First-principles data

With LAK on r2SCAN geometries, we obtain for a Zn atom (bonded to 4 O; 3.18 Å from the defect) at interstitial H (charge -1; as a hydroxyl; nearest metals Zn at 2.5 Å, In at 2.6 Å, Zn at 2.6 Å, Zn at 2.9 Å and Zn at 3.0 Å) in a-InGaZnO (In:Ga:Zn = 1:1:2) (remark: such values missed their lab check; a learned potential made the glass; it may ionize in a larger cell; metals trap two of the electrons, and in HSE06 such forms are almost never as stable as charge +1; includes a lasting rearrangement of the glass; the sign means little, as η is near 1) a C_Q (e²qQ/h) of ⁶⁷Zn of -16.0 MHz. With HSE06 on r2SCAN geometries, we obtain for a Zn atom (bonded to 4 O; 4.00 Å from the defect) at interstitial H (charge -1; as a hydroxyl; nearest metals Ga at 2.2 Å, Ga at 2.3 Å, Ga at 2.6 Å, Zn at 2.7 Å and Ga at 2.8 Å) in amorphous InGaZnO4 generated with a cooling rate of 270 K/ps (remark: such values missed their lab check; a learned potential made the glass; metals trap two of the electrons, and in HSE06 such forms are almost never as stable as charge +1; includes a lasting rearrangement of the glass) a C_Q (e²qQ/h) of ⁶⁷Zn of 37.6 MHz. With HSE06 on r2SCAN geometries, we obtain for a Zn atom (neighbours O at 1.99, 1.99 and 1.99 Å; H at 1.62 Å; nearest metal Zn at 2.91 Å; 1.62 Å from the defect) at interstitial H (charge -1; as H on metal; nearest metals Zn at 1.6 Å, Zn at 1.8 Å, In at 2.2 Å, Zn at 2.6 Å and Zn at 3.4 Å) in amorphous ternary oxide containing indium and zinc in a mole ratio of 1 to 3 (remark: such values missed their lab check; a learned potential made the glass; usually not the lowest form at this charge; includes a lasting rearrangement of the glass) a C_Q (e²qQ/h) of ⁶⁷Zn of 10.5 MHz and a η (EFG) of 0.69. Calculations on a Zn atom (bonded to 4 O; 3.99 Å from the defect) at an O vacancy (charge 0; the missing O was bonded to 3 Ga; nearest metals Ga at 1.6 Å, Ga at 1.6 Å, Ga at 2.4 Å, Ga at 3.2 Å and Zn at 3.4 Å) in amorphous In-Ga-Zn oxide (In:Ga:Zn = 1:2:1) with LAK on r2SCAN geometries (remark: such values missed their lab check; a learned potential made the glass) yield a C_Q (e²qQ/h) of ⁶⁷Zn of -17.3 MHz. With LAK on r2SCAN geometries, we obtain for a Zn atom (bonded to 5 O; 2.40 Å from the defect) at interstitial H (charge -1; as a hydroxyl; nearest metals Zn at 2.4 Å, Zn at 2.4 Å, Zn at 2.6 Å, Zn at 2.7 Å and In at 2.7 Å) in a-InGaZnO (In:Ga:Zn = 1:3:6) (remark: such values missed their lab check; a learned potential made the glass; it may ionize in a larger cell; metals trap two of the electrons, and in HSE06 such forms are almost never as stable as charge +1) a C_Q (e²qQ/h) of ⁶⁷Zn of 21.6 MHz. Calculations on a Zn atom (bonded to 4 O at 1.89 to 2.08 Å) (the higher in coupling of 2 such) in amorphous In-Zn oxide (In:Zn = 1:1) (defect-free, quenched sample 2) with r2SCAN with semicore states (remark: such values missed their lab check; a learned potential made the glass) yield a C_Q (e²qQ/h) of ⁶⁷Zn of 35.7 MHz. With r2SCAN, we obtain for a Zn atom (bonded to 5 O; to 4 O without the defect; 2.68 Å from the defect) at interstitial H (charge +1; as a hydroxyl; nearest metals Ga at 2.3 Å, Ga at 2.5 Å, Zn at 2.7 Å, Ga at 3.3 Å and In at 3.3 Å) in a-InGaZnO (In:Ga:Zn = 2:1:2) (remark: such values missed their lab check; a learned potential made the glass; includes a lasting rearrangement of the glass) a C_Q (e²qQ/h) of ⁶⁷Zn of -14.0 MHz and a η (EFG) of 0.64. With HSE06 on r2SCAN geometries, we obtain for a Zn atom (bonded to 4 O at 1.96 to 2.02 Å) in a-InGaZnO (In:Ga:Zn = 5:1:6) (defect-free, quenched sample 3) (remark: such values missed their lab check; a learned potential made the glass; the sign means little, as η is near 1) a C_Q (e²qQ/h) of ⁶⁷Zn of 14.8 MHz. With HSE06 on r2SCAN geometries, we obtain for a Zn atom (bonded to 4 O; 3.64 Å from the defect) at an O vacancy holding one H (charge +1; as H on metal; the missing O was bonded to 4 In; nearest metals In at 2.0 Å, In at 2.3 Å, In at 2.5 Å, In at 2.7 Å and In at 3.6 Å) in a-InGaZnO (In:Ga:Zn = 2:1:1) (remark: such values missed their lab check; a learned potential made the glass) a C_Q (e²qQ/h) of ⁶⁷Zn of -15.7 MHz. With HSE06 on r2SCAN geometries, we obtain for a Zn atom (bonded to 5 O; 3.08 Å from the defect) at an O vacancy holding one H (charge -1; as H on metal; the missing O was bonded to 2 In and 1 Zn; nearest metals In at 1.7 Å, In at 2.1 Å, Zn at 2.1 Å, In at 3.4 Å and In at 3.5 Å) in a-InGaZnO (In:Ga:Zn = 4:2:3) (remark: such values missed their lab check; a learned potential made the glass; metals trap two of the electrons, and in HSE06 such forms are almost never as stable as charge +1) a C_Q (e²qQ/h) of ⁶⁷Zn of -13.1 MHz. Calculations on a Zn atom (bonded to 4 O; 2.39 Å from the defect) at interstitial H (charge -1; as a hydroxyl; nearest metals Zn at 2.4 Å, Zn at 2.4 Å, Zn at 2.6 Å, Zn at 2.6 Å and Zn at 2.7 Å) in amorphous ternary oxide containing gallium and zinc in a mole ratio of 1 to 5 with LAK on r2SCAN geometries (remark: such values missed their lab check; a learned potential made the glass; metals trap two of the electrons, and in HSE06 such forms are almost never as stable as charge +1; includes a lasting rearrangement of the glass) yield a C_Q (e²qQ/h) of ⁶⁷Zn of -14.6 MHz. Calculations on a Zn atom (bonded to 4 O; 3.43 Å from the defect) at interstitial H (charge -1; as H on metal; nearest metals Zn at 1.8 Å, In at 1.8 Å, Ga at 2.6 Å, Zn at 2.9 Å and Zn at 3.0 Å) in a-InGaZnO (In:Ga:Zn = 1:3:2) with HSE06 on r2SCAN geometries (remark: such values missed their lab check; a learned potential made the glass; usually not the lowest form at this charge) yield a C_Q (e²qQ/h) of ⁶⁷Zn of 26.3 MHz. Calculations on a Zn atom (bonded to 4 O at 1.91 to 2.05 Å) in amorphous ternary oxide containing indium and zinc in a mole ratio of 1 to 2 (defect-free, quenched sample 2) with r2SCAN (remark: such values missed their lab check; a learned potential made the glass) yield a C_Q (e²qQ/h) of ⁶⁷Zn of 39.7 MHz and a η (EFG) of 0.19. With HSE06 on r2SCAN geometries, we obtain for a Zn atom (bonded to 4 O; 3.22 Å from the defect) at interstitial H (charge -1; as H on metal; nearest metals Ga at 1.6 Å, Zn at 1.8 Å, Ga at 2.9 Å, Ga at 3.2 Å and Zn at 3.2 Å) in amorphous Ga-Zn oxide (Ga:Zn = 2:1) (remark: such values missed their lab check; a learned potential made the glass; usually not the lowest form at this charge; includes a lasting rearrangement of the glass) a C_Q (e²qQ/h) of ⁶⁷Zn of 18.1 MHz. With HSE06 on r2SCAN geometries, we obtain for a Zn atom (bonded to 4 O; 2.79 Å from the defect) at an O vacancy (charge +2; the missing O was bonded to 2 In and 2 Zn; nearest metals Zn at 2.3 Å, In at 2.6 Å, Zn at 2.8 Å, In at 2.8 Å and Ga at 3.1 Å) in a-InGaZnO (In:Ga:Zn = 5:1:3) (remark: such values missed their lab check; a learned potential made the glass; includes a lasting rearrangement of the glass) a C_Q (e²qQ/h) of ⁶⁷Zn of 27.5 MHz. With r2SCAN, we obtain for a Zn atom (bonded to 4 O; to 5 O without the defect; 2.03 Å from the defect) at an O vacancy (charge 0; the missing O was bonded to 2 Ga and 1 Zn; nearest metals Ga at 1.5 Å, Ga at 1.6 Å, Zn at 2.0 Å, Zn at 2.7 Å and Zn at 3.6 Å) in amorphous Ga-Zn oxide (Ga:Zn = 1:2) (remark: such values missed their lab check; a learned potential made the glass) a C_Q (e²qQ/h) of ⁶⁷Zn of 38.1 MHz and a η (EFG) of 0.67. Calculations on a Zn atom (bonded to 4 O; 3.24 Å from the defect) at an O vacancy holding one H (charge +1; as H on metal; the missing O was bonded to 1 In and 3 Zn; nearest metals In at 2.0 Å, Zn at 2.1 Å, Zn at 2.2 Å, Zn at 2.7 Å and Zn at 3.2 Å) in amorphous In-Ga-Zn oxide (In:Ga:Zn = 3:1:1) with r2SCAN (remark: such values missed their lab check; a learned potential made the glass) yield a C_Q (e²qQ/h) of ⁶⁷Zn of -17.3 MHz and a η (EFG) of 0.05. With HSE06 on r2SCAN geometries, we obtain for a Zn atom (bonded to 5 O at 1.93 to 2.40 Å) in amorphous ternary oxide containing gallium and zinc in a mole ratio of 1 to 1 (defect-free, quenched sample 1) (remark: such values missed their lab check; a learned potential made the glass; the sign means little, as η is near 1) a C_Q (e²qQ/h) of ⁶⁷Zn of 16.1 MHz. With LAK on r2SCAN geometries, we obtain for a Zn atom (bonded to 4 O; 3.72 Å from the defect) at interstitial H (charge +1; as a hydroxyl; nearest metals Zn at 2.4 Å, Zn at 2.4 Å, In at 2.7 Å, In at 2.8 Å and In at 2.8 Å) in a-InGaZnO (In:Ga:Zn = 2:1:3) (remark: such values missed their lab check; a learned potential made the glass) a C_Q (e²qQ/h) of ⁶⁷Zn of -20.3 MHz. With LAK on r2SCAN geometries, we obtain for a Zn atom (bonded to 4 O; 3.33 Å from the defect) at an O vacancy (charge 0; the missing O was bonded to 2 In and 2 Zn; nearest metals In at 1.7 Å, Zn at 2.2 Å, In at 2.4 Å, Zn at 2.6 Å and Zn at 3.3 Å) in amorphous ternary oxide containing indium and zinc in a mole ratio of 2 to 1 (remark: such values missed their lab check; a learned potential made the glass) a C_Q (e²qQ/h) of ⁶⁷Zn of 21.9 MHz.